At the v2-sregTM level, NiPdCo4Fe6 in P4mm shows a density of states within about 0.4 eV of the Fermi level of 0.770 states/eV per atom, a spin polarisation near the Fermi level of -65.10 % and a largest spin moment on one atom of 2.910 μB. According to r2SCAN0, rhombohedral BiFeO3 in R3c has a calculated widest gap near the Fermi level of 4.676 eV, a calculated gap between filled and empty levels of 4.676 eV and a largest spin moment on one atom of 4.156 μB. Measurements on it find an ordered moment of 3.7 μB (perovskite, for Fe, neutron diffraction). At the rVV10 level, a neutral vacancy on the tantalum sublattice (V_Ta) (next to 4 S and 2 Se) in MoTa3S6Se2 in Imm2 (cell size N_atoms = 24) shows a density of states within about 0.4 eV of the Fermi level of 0.642 states/eV per atom. According to LDA, Be substituting for Al (4-fold site) in Ca2Al2O5 in Ima2 (1 in 8) (remark: doubtful: it includes the strain energy of another functional's geometry) has a substitution energy of 3.34 eV. At the MACE-MPA-0 (machine-learned potential) level, Nb substituting for Co in Mn2CoAl in F-43m (1 in 8) shows a substitution energy of 1.18 eV. According to SevenNet-l3i5 (machine-learned potential), a germanium atom occupying an aluminum lattice site (Ge_Al) in AlV7 in R-3m (substitution level 1/4) has a substitution energy of -0.57 eV. At the HSE06 level, the Ag2SbF8 (001) surface in C2/m (slab thickness = 8.8 Å) shows a calculated smallest direct gap of 0.793 eV. According to PBEsol, a platinum atom occupying a palladium lattice site (Pt_Pd) in PdPbCs2Cl6 in Fm-3m (substitution level 1/4) has a substitution energy of 0.76 eV. At the LDA level, Sn3Mg4 in Immm shows a density of states within about 0.2 eV of the Fermi level of 0.388 states/eV per atom. At the LDA level, Cs2AgCuBr5Cl in I4mm (remark: doubtful: it includes the strain energy of another functional's geometry) shows an energy of mixing from Cs2AgCuBr6 and Cs2AgCuCl6 in the I4/mmm structure of 2.676 meV/atom. According to PBEsol, Cs7RbAs2I2 in Pm has a formation energy of -0.75 eV/atom. At the HSE06 level, the (100) surface of Ti2Zn5Si in Pbam (10.9 Å film) shows a work function of 3.36 eV.